[PBEsol] AgCo4 in I4/m, -1.5% biaxial strain in the (001) plane: calculated band gap = 0.00 eV
[r2SCAN] Ir-Co-Ni-Ga compound IrCo2NiGa4 in R-3m: lattice constant a = 4.133 Å, lattice constant c = 20.27 Å, density = 10.76 g/cm³, mean distance to the nearest neighbour = 2.476 Å
[HSE06] perovskite YCrO3, uniaxial [100] strain of +1.6% (remark: not the ground state): calculated band gap = 4.01 eV
[r2SCAN] SbFeO3 in Pnma (remark: not the ground state): volume = 11.8 Å³/atom
[r2SCAN] hafnium scandium phosphide (Hf3ScP4) in P3m1: density of states within about 0.2 eV of the Fermi level = 0.311 states/eV per atom
[PBE+U] HgNi2O4 in Fd-3m: energy of formation = -0.85 eV/atom
[r2SCAN] yttrium rhodium oxide (Y5Rh2O12) in C2/m: lattice constant a = 12.28 Å, lattice constant b = 5.869 Å, lattice constant c = 7.221 Å, density = 5.629 g/cm³, mean distance to the nearest neighbour = 2.114 Å, β of the conventional cell = 107.2 °
[rev-vdW-DF2] Ag-In-Sn compound Ag9InSn2 in P-6m2, ε_biax = +3% in the (0001) plane, all other strains zero: calculated band gap = 0.00 eV
[PBEsol] MoRh in Pmma: density of states within about 0.4 eV of the Fermi level = 0.685 states/eV per atom
[PBEsol] Pb3Cd3SeTe5 in Cm: lattice constant a = 18.69 Å, lattice constant b = 4.447 Å, lattice constant c = 8.911 Å, density = 7.738 g/cm³, mean distance to the nearest neighbour = 2.912 Å, β of the conventional cell = 103.8 °
[PET-OMat-S (machine-learned potential)] Cu-Fe-Co-Ni compound CuFe2CoNi in P4mm: shear modulus (Hill average) = 53.74 GPa, Young's modulus (Hill average) = 143.8 GPa, elastic constant C11 = 244.6 GPa, elastic constant C12 = 54.41 GPa, elastic constant C13 = 137.1 GPa, elastic constant C33 = 194.5 GPa
[LDA] PbCdS2 in P3m1 (remark: doubtful): hole mass (harmonic mean over directions) = 0.623 m_e